Crystal  Symmetry  Method  Remark  G0W0 hole effective mass along the heaviest direction [mₑ]
hexagonal Ra$_4$ZrTi$_2$SnO$_{12}$  P6$_3$mc  G0W0@r2SCAN  or more  50